Simulation summary

| compound | space group | case | functional | remark | result | measured |
|---|---|---|---|---|---|---|
| CuAgGa₂S₂Se₂ | P1, no. 1 | - | r²SCAN | - | calculated density 5.125 g/cm3; mean distance to the closest neighbouring atom 2.351 Å; unit-cell edge length a 5.643 Å; lattice constant b 5.648 Å; cell parameter along the c axis 6.685 Å; Ga-site bond length averaged over the 4 nearest neighbours 2.363 Å | - |
| PdSbAs | Pmn2₁, no. 31 | +1.6% isotropic strain within the (001) plane | r2SCAN+SOC | - | electronic density of states near the Fermi level (within about 0.2 eV) 0.358 states/eV per atom; energy difference ΔE with respect to the unstrained lattice 6.559 meV per atom; ⟨σ∥⟩ (tension positive) 3.022 GPa | - |
| V₄SiC₂S | P6̄m2, no. 187 | - | GGA-PBEsol | - | C33 330.3 GPa; C44 182.8 GPa; Poisson's ratio (Voigt–Reuss–Hill average) 0.254; isotropic aggregate VP 8.462 km/s; transverse acoustic velocity vT in polycrystalline form 4.856 km/s; Debye temperature (elastic) 722.9 K | - |
| NiPtAl₂ | P4/mmm, no. 123 | uniaxial strain ε = -0.8% along [001] | rVV10 | - | electronic density of states near the Fermi level (within about 0.2 eV) 0.427 states/eV per atom; Fermi-surface average of vF 6.567 10⁵ m/s; energy difference ΔE with respect to the unstrained lattice 0.216 meV per atom; longitudinal stress in uniaxial tension (+) or compression (−) -0.557 GPa | - |
| Zn₂Sn | Fm3̄m, no. 225 | - | WC | - | min. optical phonon freq. at Γ (imag. as negative) 114.7 1/cm | - |
| MnAlTe | F-43m | on the lattice of MnRhTe | r²SCAN | - | electronic density of states near the Fermi level (within about 0.2 eV) 0.825 states/eV per atom; Fermi-surface average of vF 4.381 10⁵ m/s; spin polarisation near the Fermi level -41.48 %; largest on-site spin moment 3.694 μ_B | - |
| BaNiGe | P4/nmm, no. 129 | - | LDA | doubtful: it includes the strain energy of another functional's geometry | heat of formation -0.50 eV/atom | - |
| Sc₂AsS | R3̄m, no. 166 | - | LDA | - | heat of formation -1.81 eV/atom | - |
| LuCo₂Ge₂ | I4/mmm, no. 139 | uniaxial strain ε = -3% along [001] | SCAN | - | electronic density of states near the Fermi level (within about 0.2 eV) 0.547 states/eV per atom | - |
| CsAgCaH₄ | I4mm, no. 107 | - | r²SCAN | - | min. optical phonon freq. at Γ (imag. as negative) -513.4 1/cm; one-third of the trace of the high-frequency dielectric tensor 3.983; long-wavelength refractive index n∞ averaged over polarisation directions 1.996 | - |
| Sc₂MnAuC | P4/mmm, no. 123 | - | optPBE-vdW | not the ground state | electronic density of states near the Fermi level (within about 0.2 eV) 0.845 states/eV per atom; spin polarisation near the Fermi level -51.60 %; largest on-site spin moment 2.029 μ_B | - |
| 3R-AgAlO₂ | - | +1.6% isotropic strain within the (101̄0) plane | r²SCAN | - | cell parameter along the c axis 18.68 Å; calculated density 6.143 g/cm3; mean distance to the closest neighbouring atom 1.970 Å; shortest Ag–neighbor distance in the first coordination shell 2.147 Å; distance from silver to the furthest atom in its first coordination sphere 2.147 Å; εzz (z normal to the (101̄0) plane) -0.765 % | unstrained AgAlO2 (R-3m): a = 2.89, c = 18.27 Å |
| Ti₂Cu₄Ni₂B | I4/mmm, no. 139 | - | HSE06 | - | theoretical bandgap energy 0.00 eV | - |
| YZr₂Rh₂Pt | I4/mmm, no. 139 | - | GGA-PBEsol | - | electronic density of states near the Fermi level (within about 0.4 eV) 0.785 states/eV per atom; highest Gamma-point phonon wavenumber of the calculated cell 203.2 1/cm | - |
| hexagonal FeGe | - | -3.6% axial strain along [11̄00] at fixed cross-section | r2SCAN+rVV10 | - | net spin moment 1.04 μB per atom | unstrained FeGe (B20, P213): saturation moment per atom = 0.5 μB (bulk, field-saturated helimagnet) |
| KNa₂P | Fm3̄m, no. 225 | - | GGA-PBEsol | without LO-TO splitting | maximum zone-center phonon frequency (no LO-TO splitting) 168 1/cm | - |